PH<sub>3</sub> on clean IrO<sub>2</sub>(110), molecular adsorption, coverage 0.83 nm⁻²
functional: RPBE
remark: the thin slab distorts; at best metastable, as a reacted form is lower in r2SCAN+rVV10
length of the shortest adsorbate-to-surface P-Ir bond: 2.28 Å